compound & system & theory & Ni Bader charge [e] & net Bader charge of all ligands [e] & outward displacement Δz of the nickel atom [Å] & d_min(Ni–surface) [Å] & number of unbroken bonds between the Ni atom and the surface \\
\hline
NiCl2(10-14) & top Ni atom (originally bonded to 5 Cl) carrying 1 SCH3 (the surface has 1 Cl fewer), 1.44 nm² cell & r²SCAN+rVV10 & 1.05 & -0.31 & -0.02 & 2.30 & 4 \\